[DFT (r2SCAN)] Co4Ni4Pd (I4/mmm, tetragonal): crystal density = 9.54 g cm⁻³, energy relative to competing phases = 51 meV per atom, cohesive energy = 4.57 eV/atom, DOS at the Fermi level = 0.85 per eV per atom
[DFT (r2SCAN)] As3CdMg4SbZn (P3m1, trigonal): crystal density = 4.71 g cm⁻³, energy relative to competing phases = 53 meV per atom, cohesive energy = 2.57 eV/atom
[r2SCAN+rVV10] Cd2HgSe4Zn (I-4, tetragonal): crystal density = 6.23 g cm⁻³, energy relative to competing phases = 13 meV per atom, cohesive energy = 2.61 eV/atom
[r2SCAN+rVV10] As2GaGe2LiSi5 (P3m1, trigonal): crystal density = 3.66 g cm⁻³, energy relative to competing phases = 49 meV per atom, cohesive energy = 4.06 eV/atom
[DFT (r2SCAN)] Au2Be (Pnnm, orthorhombic): crystal density = 14.74 g cm⁻³, energy relative to competing phases = 93 meV per atom, cohesive energy = 3.57 eV/atom, DOS at the Fermi level = 0.18 per eV per atom
[DFT (r2SCAN)] Cu2In3Pt3 (Cmcm, orthorhombic): crystal density = 13.15 g cm⁻³, energy relative to competing phases = 25 meV per atom, cohesive energy = 4.44 eV/atom, DOS at the Fermi level = 0.29 per eV per atom
[DFT (r2SCAN)] AuCs2 (Pbcn, orthorhombic): crystal density = 3.95 g cm⁻³, energy relative to competing phases = 44 meV per atom, cohesive energy = 1.80 eV/atom, DOS at the Fermi level = 0.90 per eV per atom
[DFT (r2SCAN)] La3Rh6Sb5 (Pmmn, orthorhombic): crystal density = 8.93 g cm⁻³, energy relative to competing phases = 3 meV per atom, cohesive energy = 5.01 eV/atom, DOS at the Fermi level = 0.58 per eV per atom
[DFT (r2SCAN)] Gd9NbO28Ti6 (Pm, monoclinic): crystal density = 6.78 g cm⁻³, energy relative to competing phases = 27 meV per atom, cohesive energy = 6.98 eV/atom
[DFT (r2SCAN)] MnReV2 (P4/mmm, tetragonal): crystal density = 10.50 g cm⁻³, energy relative to competing phases = 30 meV per atom, cohesive energy = 5.33 eV/atom, DOS at the Fermi level = 0.50 per eV per atom
[optB86b-vdW] LiThSb2 (I4/mmm): crystal density = 7.89 g cm⁻³, energy relative to competing phases = 46 meV per atom, DOS at the Fermi level = 0.41 per eV per atom
[r2SCAN+U] Cu3Na5O12Ti4 (C2/m, monoclinic): crystal density = 4.18 g cm⁻³, energy relative to competing phases = 7 meV per atom
[DFT (r2SCAN)] NiPtS2 (P42/m): crystal density = 8.29 g cm⁻³, energy relative to competing phases = 42 meV per atom
[DFT (r2SCAN)] Mo2O8WZn2 (Cmc2_1, orthorhombic): crystal density = 7.35 g cm⁻³, energy relative to competing phases = -8 meV per atom, cohesive energy = 5.45 eV/atom
[DFT (r2SCAN)] Al3I6La4 (P-31m, trigonal): crystal density = 4.57 g cm⁻³, energy relative to competing phases = 14 meV per atom, cohesive energy = 3.95 eV/atom, DOS at the Fermi level = 0.25 per eV per atom
[DFT (r2SCAN)] H6IrLiSc (F-43m, cubic): crystal density = 5.66 g cm⁻³, energy relative to competing phases = 18 meV per atom, cohesive energy = 3.48 eV/atom, DOS at the Fermi level = 0.19 per eV per atom
[DFT (r2SCAN)] GeSSe (I2_12_12_1, orthorhombic): crystal density = 3.86 g cm⁻³, energy relative to competing phases = 9 meV per atom; vs measured: GeSSe (β): density = 3.6 g/cm³ (phase obtained by shock compression)
[r2SCAN+rVV10] Mg5Zn3Se16 (R-3): crystal density = 5.06 g cm⁻³, energy relative to competing phases = 43 meV per atom, cohesive energy = 3.18 eV/atom
[DFT-PBEsol] CuDyGa2Zn (I4mm, tetragonal): crystal density = 8.43 g cm⁻³, DOS at the Fermi level = 0.40 per eV per atom
[DFT-PBEsol] LiNiGe (P4/nmm): crystal density = 5.18 g cm⁻³, energy relative to competing phases = 61 meV per atom, DOS at the Fermi level = 0.44 per eV per atom
[r2SCAN+U] Cu6LuO22Ta7 (C2, monoclinic): crystal density = 8.34 g cm⁻³, energy relative to competing phases = 33 meV per atom
[r2SCAN+D4] W2Si3As3S4 (P-6): crystal density = 5.22 g cm⁻³
[r2SCAN+U] GeLaMnO5 (Pbam, orthorhombic): crystal density = 5.87 g cm⁻³
[r2SCAN+rVV10] As2CdSi7 (I-4m2, tetragonal): crystal density = 3.55 g cm⁻³, energy relative to competing phases = 47 meV per atom, cohesive energy = 4.15 eV/atom
[r2SCAN+rVV10] neodymium oxybromide (NdOBr) (P4/nmm, tetragonal): crystal density = 6.52 g cm⁻³, energy relative to competing phases = -156 meV per atom
[r2SCAN+rVV10] Bi3In4Sb (P-43m, cubic): crystal density = 6.77 g cm⁻³, energy relative to competing phases = 3 meV per atom, cohesive energy = 2.70 eV/atom, DOS at the Fermi level = 0.009 per eV per atom
[DFT (r2SCAN)] BiLaO6Te (P2_12_12_1, orthorhombic): crystal density = 7.09 g cm⁻³, energy relative to competing phases = -3 meV per atom, cohesive energy = 4.84 eV/atom
[optB86b-vdW] β-gold monoselenide: crystal density = 9.87 g cm⁻³, energy relative to competing phases = -23 meV per atom, DOS at the Fermi level = 0.12 per eV per atom
[r2SCAN+U] GeNi7O12 (R3, rhombohedral): crystal density = 6.08 g cm⁻³, energy relative to competing phases = 48 meV per atom
[r2SCAN+rVV10] I2LaSe4Sr2Y2 (R-3m, rhombohedral): crystal density = 5.30 g cm⁻³, energy relative to competing phases = 41 meV per atom, cohesive energy = 4.86 eV/atom, DOS at the Fermi level = 0.39 per eV per atom
[DFT (r2SCAN)] Ba7Mn6O20Pb (Cm, monoclinic): crystal density = 6.38 g cm⁻³, energy relative to competing phases = 25 meV per atom, cohesive energy = 5.28 eV/atom
[DFT (r2SCAN)] IrSc2Zr6 (R-3, rhombohedral): crystal density = 6.88 g cm⁻³, cohesive energy = 5.70 eV/atom, DOS at the Fermi level = 1.312 per eV per atom